According to ωB97M-V//ωB97X-D3(BJ), the gas-phase dissociation Zn(OH)(hfac)⁺ → Zn(hfac)⁺ + OH (hfac: hexafluoroacetylacetonato) (remark: not checked against measurements) has a dissociation energy at 0 K of 2.08 eV.
At the ωB97M-V//ωB97X-D3(BJ) level, the gas-phase dissociation Ti(O)H2⁻ → TiH2⁻ + O (remark: not checked against measurements; unsure, as CCSD(T) disagrees; a ground state's spin is unsure) shows a dissociation energy at 0 K of 7.97 eV.
At the ωB97M-V//ωB97X-D3(BJ) level, the gas-phase dissociation ZrCp2⁻ → ZrCp + Cp⁻ (remark: not checked against measurements; a ground state's spin is unsure) shows a dissociation energy at 0 K of 3.41 eV.
At the ωB97M-V//ωB97X-D3(BJ) level, the gas-phase dissociation AlCl(OiPr)⁺ (rearranged) → AlCl⁺ + OiPr (remark: not checked against measurements) shows a dissociation energy at 0 K of 5.01 eV.
According to ωB97M-V//ωB97X-D3(BJ), the CHCl$_{2}$ + I⁺ dissociation channel of isolated CHCl$_{2}$I⁺ (remark: not checked against measurements) has a dissociation energy at 0 K of 2.38 eV.
According to ωB97M-V//ωB97X-D3(BJ), the gas-phase dissociation BH2(OSiMe3)⁺ → BH(OSiMe3)⁺ + H (remark: not checked against measurements) has a dissociation energy at 0 K of 0.33 eV.
According to ωB97M-V//ωB97X-D3(BJ), the gas-phase dissociation of the loosely bound NF$_{2}$Cl⁻ complex into NF$_{2}$⁻ and Cl (remark: not checked against measurements) has a dissociation energy at 0 K of 2.68 eV.
At the ωB97M-V//ωB97X-D3(BJ) level, the gas-phase dissociation MoO(OMe)⁺ → MoO⁺ + OCH3 (remark: not checked against measurements; a ground state's spin is unsure) shows a dissociation energy at 0 K of 4.38 eV.
According to ωB97M-V//ωB97X-D3(BJ), the gas-phase dissociation SiMe2(OSiMe3)2⁺ → (CH3)3SiOSi(CH3)OSi(CH3)3⁺ + CH3 (parent molecule: octamethyltrisiloxane) (remark: not checked against measurements) has a dissociation energy at 0 K of 0.61 eV.
At the ωB97M-V//ωB97X-D3(BJ) level, the gas-phase dissociation AlMe2(OEt)⁻ → AlMe2 + OEt⁻ (remark: not checked against measurements; the ion is at best metastable) shows a dissociation energy at 0 K of 3.28 eV.
According to ωB97M-V//ωB97X-D3(BJ), the gas-phase dissociation SiH2(AsH3)⁺ (rearranged) → SiH2 + AsH3⁺ (remark: not checked against measurements) has a dissociation energy at 0 K of 3.33 eV.
At the ωB97M-V//ωB97X-D3(BJ) level, the gas-phase dissociation GaMe3(PH3)⁺ → GaMe3⁺ + PH3 (remark: not checked against measurements) shows a dissociation energy at 0 K of 0.84 eV.
According to ωB97M-V//ωB97X-D3(BJ), the gas-phase dissociation Zr(MeCp)Me(OMe)⁻ → Zr(MeCp)Me⁻ + OCH3 (remark: not checked against measurements; a ground state's spin is unsure) has a dissociation energy at 0 K of 4.95 eV.
At the ωB97M-V//ωB97X-D3(BJ) level, the gas-phase reaction GeH$_{2}$Br$_{2}$⁻ → GeHBr$_{2}$⁻ + H (remark: not checked against measurements) shows a dissociation energy at 0 K of 1.41 eV.
At the ωB97M-V//ωB97X-D3(BJ) level, the gas-phase dissociation SnH3(NMe2)⁻ → SnH3⁻ + NMe2 (remark: not checked against measurements; the ion is at best metastable) shows a dissociation energy at 0 K of 0.45 eV.
According to ωB97M-V//ωB97X-D3(BJ), the MoO$_{2}$F + F⁺ dissociation channel of isolated MoO$_{2}$F$_{2}$⁺ (remark: not checked against measurements) has a dissociation energy at 0 K of 10.88 eV.